When the H-F pair (H_i–F_O) in HfZrO4 in Pc (O site, CN = 1 Hf + 2 Zr, ⟨d⟩ = 2.11 Å, M = 1 μB (q = -1) and 0 μB (q = -2)) is calculated with HISS (remark: one charge is never the lowest (negative U); one vibration describes it poorly; such barriers missed their lab check, and real ones can be far lower), the ΔEb for electron capture, q = -1 (classical, from potential energy curves along the configuration coordinate) is 0.57 eV.
We ran PBEsol on HSE06 geometries on Cl on O's site next to Ga on Al's site in α-Al2O3 in R-3c (charge 0, spin 1/2, about C1 symmetry, nucleus: Al with 5 O at 1.78 to 2.00 Å and 1 Cl at 2.13 Å, 4.18 Å from the atom with the most spin) (remark: this charge is never the stable one) and found that its quadrupole coupling constant CQ(²⁷Al) is -4.59 MHz and its local spin population from Voronoi analysis is 0.005 electrons.
When Ru(C6H6)(tmm) adsorbed on Ru(0001) precovered with 10.1 H per nm² (1.59 nm² cell, tmm: trimethylenemethane) is calculated with r2SCAN+rVV10//rev-vdW-DF2 (remark: the same calculation in rev-vdW-DF2 missed its lab check on clean surfaces; the search may have missed a lower arrangement of the layer), the binding energy to the surface (negative if bound) is -1.87 eV and the E_ads − E_ads(clean surface), positive if weaker is 0.22 eV.
When an O atom (bonded to 1 In, 1 Ga and 2 Zn; 2.65 Å from the defect) at an O vacancy (charge 0; the missing O was bonded to 2 In and 2 Zn; nearest metals Zn at 1.5 Å, In at 1.9 Å, In at 2.0 Å, Zn at 2.9 Å and Zn at 3.5 Å) in amorphous indium gallium zinc oxide with an atomic ratio of In:Ga:Zn = 5:1:3 is calculated with r2SCAN meta-GGA (remark: such values missed their lab check; a learned potential made the glass; the structure isn't a minimum in HSE06), the ¹⁷O C_Q is 1.74 MHz and the η (EFG) is 0.75.
We ran rev-vdW-DF2 on atomic H on Me-amd/Rh(111) (2.5 Me-amd per nm²) (1.57 nm² cell, Me-amd: N,N'-dimethylacetamidinate) (remark: this method missed its lab check on clean surfaces; the clean surface's cell may differ in width) and found that its E_ads − E_ads(clean surface), positive if weaker is 0.01 eV.
We ran optB86b-vdW on 1L H-MoTe2 on polar 1L CuGaP2Se6 (√3×√3 on 1×1 cells, rotated by 30°, the polar layer strained to fit, the polar layer's dipole away from H-MoTe2, which lies on its side without the Cu) (remark: not checked against measurements; the polarity is only the starting one, as the polar layer doesn't keep both) and found that its valence band offset (H-MoTe2's edge minus the polar layer's) is -0.056 eV, its valence band edge of H-MoTe2 relative to the vacuum below the polar layer is -5.007 eV, its conduction band offset (H-MoTe2's edge minus the polar layer's) is 0.459 eV and its conduction band edge of H-MoTe2 relative to the vacuum below the polar layer is -3.838 eV.
We ran harmonic transition-state theory on RPBE//rev-vdW-DF2 on Ni(iPr-amd)2* → Ni(CH3CH(CH3)NC(CH3)NC(CH3)CH3)(iPr-amd)* + H* on Al/Ni-terminated NiAl(110) in the presence of 3.0 preadsorbed C2H5 per nm² (1.64 nm² cell, iPr-amd: N,N'-diisopropylacetamidinate) (remark: may be too fast, as any rise to the separated fragments isn't counted) and found that its log10(reaction probability per collision from the gas) at 300 °C, site blocking by the layer ignored is -36.0.
We ran r2SCAN+rVV10//rev-vdW-DF2 on SiHCl3(ads) → SiCl3(ads) + H(ads) over EtCp-precovered (1.9 per nm²) Co/Si-terminated CoSi(100) (simulation cell of 1.56 nm² in the surface plane) (remark: the same calculation in rev-vdW-DF2 missed its lab check on clean surfaces' barriers; any barrier to entering the layer is left out; the slab's lower magnetic state isn't used) and found that its ETS − E(gas-phase reactant) is -0.13 eV.
We ran r2SCAN meta-GGA on the Sc-Nb pair (Sc_Hf–Nb_Hf) in baddeleyite-type HfO2 (net charge 0 e) (remark: such values missed their lab check) and found that its initial-state O 1s core-level binding energy shift relative to the pristine crystal for an atom 0.6 Å from the defect center is 0.68 eV, its initial-state O 1s core-level binding energy shift relative to the pristine crystal for an atom 2.3 Å from the defect center is 0.37 eV, its O 1s binding energy shift from the defect-free crystal in the initial-state approximation, for one atom 2.4 Å from the defect centre (lower value of 2 site types at this distance) is -0.23 eV, its initial-state chemical shift of the oxygen 1s binding energy, referenced to the perfect lattice, for the atom with the higher value of 2 distinct kinds lying 2.4 Å from the centre of the defect is 0.52 eV, its initial-state O 1s core-level binding energy shift relative to the pristine crystal for an atom 2.8 Å from the defect center is -0.29 eV and its mean initial-state O 1s binding energy shift of 2 atoms at 2.9 Å from the defect centre, relative to the pristine crystal is -0.17 eV.
We ran rev-vdW-DF2//r2SCAN+rVV10 on the etch step *Ga + *PH2 + HF(g) → *Ga-F + PH3(g) (HF turning PH2 into PH3; once the site has reacted with 2 HF) on bare GaP(110) (1.25 nm² cell) (remark: not checked against measurements) and found that its reactant adsorption energy (negative if bound) is -0.60 eV, its ΔE (separated reactants → separated products) is 0.36 eV, its reaction energy E_rxn (separated reactants to separated products, best of the sites sampled) is 0.14 eV and its ΔE (separated reactants → adsorbed products) is -0.56 eV.
We ran LC-ωPBE-D3(BJ)/SMD//B3LYP-D4 on the aqueous oxidation of the Si-Si bond of SiF-Si across the dimer of a nine-atom cage cut from Si(100) and capped with H (a cluster model of silicon) by HO2⁻ (microsolvated by 3 additional H2O, c(etchant) = 1 mol/L, oxidation in multiple steps) (remark: this method missed its lab check; rough, as its top isn't a saddle) and found that its maximum Gibbs energy rise from the reactants or any minimum to a later transition state at 25 °C is 30.3 kJ mol⁻¹ and its log10 of the Eyring rate constant per bond (s⁻¹) at 25 °C and 1 M etchant is 7.5.
When a Cl atom (bonded to 2 Al of the surface) of reacted TaCl5 (split into Cl4Ta (on Al and N) and Cl (on Al)) on bare AlN(10-10) surface (adsorbed at an areal density of 1.08/nm²) is calculated with r2SCAN on r2SCAN+rVV10 geometries (remark: other products may be lower), the net Bader charge of the chlorine atom in the ground state is -0.83 e, the Bader atomic charge q(Cl) in the core-hole final state, hole charge counted is -0.05 e and the Bader electrons gained by the adsorbate upon core-hole creation (overestimates the charge transfer) is 0.14.
We ran r2SCAN meta-GGA on Si on In's site next to interstitial O in bixbyite In2O3 in Ia-3 (charge -1, C1 symmetry, local vibrational mode: the highest of 6 found about its light atoms, mainly a stretch of Si-O) (remark: its lab check passed, but had no case like this; further local modes may be missing) and found that its harmonic vibrational frequency shift on substituting ³⁰Si for the defect's ²⁸Si is -7.1 1/cm, its isotopic shift in harmonic frequency when the defect's ¹⁶O is replaced by ¹⁸O is -36.2 1/cm and its harmonic wavenumber shift Δν for ¹⁸O-for-¹⁶O substitution at one oxygen atom 1.66 Å from the defect's silicon is -1.4 1/cm.
We ran ωB97M-V/SMD//B3LYP-D4 on the aqueous-phase reaction between H2O2 and Ge(OH)(OGeH3)3 forming Ge(OH)(OOH)(OGeH3)2 and GeH3(OH) (solutes in molecular (undissociated) form, 1 M in pure water, implicit solvation only) (remark: checked against only a few measurements) and found that its ΔG_rxn at 25 °C is 15.3 kJ mol⁻¹ and its change in electronic energy on reaction is 21.5 kJ mol⁻¹.
We ran r2SCAN meta-GGA on O-site N (N_O) in hafnon (HfSiO4) (total magnetization (μB): 1 for q = +2, 0 for q = +1, metastable minimum for q = +1) (remark: one charge is never the lowest (negative U); the same atoms are lower as another defect) and found that its configuration-coordinate difference ΔQ between the q = +2 and q = +1 equilibrium geometries is 2.19 amu^½ Å and its peak atomic displacement for the +2/+1 charge-state pair is 0.13 Å.
When B_i migration in Ta2AlC in P6_3/mmc (B on the C site with that C atom displaced, fastest direction, in the (001) plane, 1 bar each of B2H6 and H2, dilute limit, no compound formation) is calculated with r2SCAN+rVV10 + harmonic transition-state theory on rescaled r2SCAN geometries and vibrations (remark: not checked against measurements; the lowest interstitial has a host atom off its site, which may take a high barrier to reach; in the undisturbed crystal it would dissolve less, bind to vacancies more strongly and perhaps move faster; reaching this path from the most stable site may cost more; beyond the dilute limit, so only a formal value), the log10 permeability in atoms/(m·s) at 400 °C is 11.3 and the log10 permeability in atoms/(m·s) at 800 °C is 17.4.
We ran RPBE//rev-vdW-DF2 on the reaction Al(Cp)* → Al* + (Cp)* on Al/Cu-terminated η2-CuAl(001) (axes b < c < a) (remark: only an estimate, as no saddle converged) and found that its energy barrier for the surface reaction from the adsorbed initial state is 0.43 eV and its ETS − E(gas-phase reactant) is -0.38 eV.
We ran HSE06-D3(BJ)//r2SCAN+rVV10 with a ωB97M-V cluster correction on the reaction O-H* + InMe3 → O-InMe2* + CH4 (first ligand exchange) on (0001) surface of β-Si3N4 covered with OH (6.0 nm⁻²) and NH (6.0 nm⁻²) (periodic cell with a 1.50 nm² cross section) (remark: r2SCAN+rVV10 missed its lab check on barriers) and found that its energy barrier relative to the adsorbed reactants is 0.77 eV, its ETS relative to the separated reactants is -0.11 eV, its reverse barrier height measured from the adsorbed product state is 1.66 eV and its overall barrier height including desorption, max(Ej − Ei) over all states i and later states j is 0.77 eV.
When interstitial B at the Si core of the 90° Shockley partial in SiC in F-43m (Burgers vector 1/6⟨112⟩, line along ⟨110⟩, glide plane (111), core structure: glide set, with the double-period reconstruction, one defect per 12.3 Å of line) is calculated with HSE06 on r2SCAN geometries (remark: the same calculation in r2SCAN missed its lab check in Si), the defect–dislocation binding energy at midgap EF, q = +1 at the core and q = +3 in the bulk, positive for attraction is 2.50 eV, the defect–dislocation interaction energy at defect charge q = +3, with attraction counted as positive is 1.08 eV, the defect–dislocation interaction energy at defect charge q = +2, with attraction counted as positive is 2.03 eV and the defect–dislocation interaction energy at defect charge q = +1, with attraction counted as positive is 3.24 eV.
When gaseous Ti(OEt)3 (name: triethoxotitanium) is calculated with binary-encounter-Bethe (BEB) theory on G0W0 levels//ωB97X-D3(BJ) (remark: not checked against measurements), the total electron-impact ionization cross section at 50 eV is 25.5 Å², the total electron-impact ionization cross section at 70 eV is 27.3 Å², the total electron-impact ionization cross section at 100 eV is 27.0 Å², the total electron-impact ionization cross section at 200 eV is 22.0 Å², the total electron-impact ionization cross section at 500 eV is 13.1 Å² and the total electron-impact ionization cross section at 1000 eV is 8.03 Å².
When a Zn atom (bonded to 4 O; 3.81 Å from the defect) at an O vacancy (charge 0; the missing O was bonded to 1 In and 3 Zn; nearest metals Zn at 1.6 Å, In at 1.6 Å, Zn at 2.2 Å, Zn at 2.8 Å and In at 3.3 Å) in amorphous In-Zn oxide (In:Zn = 1:2) is calculated with HSE06 on r2SCAN geometries (remark: such values missed their lab check; a learned potential made the glass; it may ionize in a larger cell), the ⁶⁷Zn quadrupole coupling C_Q (eQV_zz/h) is -10.8 MHz.
When an O atom (bonded to 1 Ga and 2 Zn; 3.49 Å from the defect) at an O vacancy holding two H (charge 0; as two H on metals; the missing O was bonded to 1 Ga and 3 Zn; nearest metals Ga at 1.6 Å, Zn at 2.1 Å, Zn at 2.2 Å, Zn at 2.7 Å and Zn at 3.4 Å) in amorphous indium gallium zinc oxide with an atomic ratio of In:Ga:Zn = 1:3:6 is calculated with LAK on r2SCAN geometries (remark: such values missed their lab check; a learned potential made the glass; the sign means little, as η is near 1), the ¹⁷O C_Q is -4.80 MHz.
When an α-PbO2-type TiO2 supercell (16 formula units) containing 1 Zn_Ti and 2 F_O substitutional defects (most stable configuration found, fully relaxed cell) is calculated with DFT (PBEsol) (remark: the same calculation in r2SCAN+rVV10 missed its lab check; these methods wrongly put other TiO2 phases below rutile; the α-PbO2-type cell's phonons weren't tested), the energy relative to rutile is -8.5 meV per formula unit.
When an ordered monolayer of the carboxylic acid C7H6O2 (R-COOH → RCOO* + ½ H2, R = phenyl) on bare (0001)-oriented titanium surface is calculated with rev-vdW-DF2 (remark: not checked against measurements; r2SCAN+rVV10's magnetism here may be an artefact; a small difference, which magnifies errors; at one density or more, a carboxylate has bent over, and binds through its carbon too; at one density or more, without spin, though the layer may be magnetic), the reaction energy per additional molecule as coverage goes from 3.37 to 3.85 nm⁻² (negative if favourable) is -4.5 eV and the reaction energy per additional molecule as coverage goes from 3.85 to 4.49 nm⁻² (negative if favourable) is -5.6 eV.
We ran r2SCAN+rVV10 with HSE06 band edges on Bi-site Mo (Mo_Bi) in BiSbTe3 in P2/m (ordered alloy, elemental reference states for all atomic chemical potentials) (remark: an unsure finite-size correction; not checked against measurements) and found that its formation energy with the Fermi level at midgap is 0.79 eV and its defect charge state q (EF at midgap) is 0.00 e.
We ran HSE06 hybrid DFT on a Si vacancy near the interface of nitrided SiO2 on Si(110) (2.7 Å deep on the Si side of interface 1, 4 Si bonds at the site) (remark: one site in one model; one charge is only metastable; a nearby site is lower; a lower state of another sort isn't counted; this method missed its lab check) and found that its trap energy ET − EV for the -1/-2 transition, referenced to the Si valence band is 1.15 eV, its Ec − E(-1/-2), Si is -0.03 eV, its E(-1/-2) − EV, with EV of amorphous SiO2 is 4.63 eV and its (-1/-2) charge transition level below the CBM of amorphous SiO2 is 2.84 eV.
When Si-rich a-SiN:H (13% H) containing one added Ir atom (lowest-energy site per supercell, averaged over supercells) is calculated with r2SCAN+rVV10 on r2SCAN geometries (remark: not checked against measurements; the glass is a bond-switching model; a charge between them is left out, as it didn't stay on the guest; inside a band), the charge-state transition level (+/3+) referenced to the VBM is -0.11 eV.
We ran rev-vdW-DF2 on O2 adsorbed on Ir(111) precovered with 7.8 CO per nm² (1.03 nm² cell) (remark: this method missed its lab check on clean surfaces) and found that its binding energy to the surface (negative if bound) is -1.31 eV and its E_ads − E_ads(clean surface), positive if weaker is 0.28 eV.
When a recoil event initiated on the gallium sublattice of GaSb in F-43m (6.91 eV transferred to an atom coordinated to 4 Sb, single event, 144 atoms per cell, 0 K, initial momentum along [0.34 0.92 -1], 49° off the direction to a bonded atom, Ga lying 4.2 Å downrange at a lateral offset of 1.1 Å) is calculated with PBEsol on r2SCAN geometries (remark: not checked against measurements), the trajectory's peak potential energy above that of the defect-free crystal is 5.21 eV.
When the In-Au pair (In_Si–Au_Si) in Si (charge -1, spin 1/2, about Cs symmetry, nucleus: Si with 4 Si at 2.35 to 2.37 Å, 2.36 Å from the atom with the most spin, mean of 2 alike) is calculated with PBEsol on HSE06 geometries, the local spin population from Voronoi analysis is 0.033 electrons.
We ran HSE06 hybrid DFT on a missing arsenic atom near the interface of In0.5Al0.5As coherently grown on In0.5Ga0.5As(001) (6.6 Å deep in In0.5Ga0.5As from interface 1, site coordinated by 2 Ga and 2 In) (remark: one site in one model; a metastable level; this method missed its lab check) and found that its (+3/+2) charge transition level above the VBM of In0.5Ga0.5As is 0.00 eV, its trap depth below the In0.5Ga0.5As conduction band edge, +3/+2 transition is 0.51 eV, its (+3/+2) charge transition level above the VBM of In0.5Al0.5As is 0.22 eV and its trap depth below the In0.5Al0.5As conduction band edge, +3/+2 transition is 1.11 eV.
We ran DFT-LDA on tetragonal P42/nmc HfO2 with Ti substituting 12.5% of the cations (εxx = εyy = +2% referred to the polar phase's (001) plane, this phase's own lowest-energy orientation, one SQS realization, Hf28Ti4O64) (remark: the same calculation in r2SCAN+rVV10 missed its lab check; the tetragonal cell is distorted, and is tetragonal only on average) and found that its energy difference from the polar Pca2_1 film, E − E_film(Pca2_1) is 18.4 meV per formula unit.